Simulation summary

Task: estimate the PET-OMat-S+D3(BJ) (machine-learned potential) result for ordered In0.25Ga0.75Te0.5Se0.5 [P3m1, No. 156] ((0001) in-plane biaxial strain of -1%).
Answer: energy relative to the unstrained cell 1.479 meV/atom and mean in-plane stress, positive in tension -0.872 GPa